GGA-PBEsol run on Cu-Sn compound CuSn4 (Ccce), (1 1 0) slab, 11.1 Å thick finished: surface energy = 0.57 J/m²
GGA-PBE run on indium gallium arsenide In2GaAs3 (I-4m2), (1 0 0) slab, 4.2 Å thick (remark: doubtful: it includes the strain energy of another functional's geometry) finished: surface energy = 0.37 J/m²
GGA-PBEsol run on Y2ScAlO6 (P-6m2), (11-20) surface, 7.0 Å film finished: surface energy = 1.13 J/m²
PET-OMat-S (machine-learned potential) run on CoNiGeSi (P2_1/m), (0 0 1) slab, 5.9 Å thick finished: surface energy = 1.39 J/m²